DFT (PBEsol) gives VZrAs in I4/mmm a frequency of the lowest Γ-point optical mode (negative values denote imaginary frequencies) of 120.1 1/cm. HSE06 hybrid DFT gives LaLuO3 in Pnma a cell volume per atom of 14.7 Å3/atom. HSE06 hybrid DFT gives Ge<sub>3</sub>Si<sub>5</sub> in R3m (uniaxial strain ε = +1.6% along [0001]) an a-axis lattice constant of 3.897 Å, a c lattice constant of 38.90 Å, a theoretical density of 3.490 g/cm3, a mean nearest-neighbour distance of 2.393 Å, a shortest Si–X distance (X in the first shell) of 2.377 Å and a longest Si–X distance (X = first-shell neighbor) of 2.434 Å. MS0 predicts that ScC<sub>2</sub> in P6/mmm (cell parameters taken from ScB<sub>2</sub>) has a DOS within ~0.2 eV of E<sub>F</sub> of 0.434 states/eV per atom and a mean Fermi speed of 6.573 10⁵ m/s.